Cu<sub>2</sub>CdGeTe<sub>2</sub>Se<sub>2</sub> (C2, #5), (1 0 0) facet; DFT (r2SCAN); E<sub>surf</sub>: 0.30 J/m^2
Ba<sub>2</sub>ZnTeO<sub>6</sub> (Fm-3m, #225); DFT (r2SCAN); density: 6.93 g/cc; formation energy with respect to competing phases: -41 meV per atom; cohesive energy per atom: 4.69 eV per atom
V<sub>2</sub>Mn<sub>3</sub>Ga (Cmmm, #65), (0 1 0) facet; RPBE (remark: relaxed again to a volume 8% smaller than its try's); E<sub>ad</sub> of H using RPBE: -0.76 eV; OH adsorption energy (RPBE): -1.43 eV; RPBE adsorption energy of H relative to that of OH: 0.66 eV
alpha-ThSi2-type lanthanum digermanide; DFT (r2SCAN); bulk modulus: 69 GPa
CaZnPb (P6<sub>3</sub>/mmc, #194); DFT (r2SCAN); average volume per atom: 26.2 Å3/atom
Y2Ru2Si (Immm); DFT (r2SCAN); bulk modulus: 116 GPa
PdP<sub>4</sub>F<sub>12</sub> (I-43m, #217); DD-r2SCANH with spin-orbit coupling; energy by which the lowest direct gap exceeds the band gap with the DD-r2SCANH functional: 0.00 eV
SrMg<sub>2</sub>Ag (Cmcm, #63); DFT (r2SCAN); density: 3.74 g/cc; formation energy with respect to competing phases: -4 meV per atom; cohesive energy per atom: 2.22 eV per atom; DOS at E<sub>F</sub>: 0.52 per eV per atom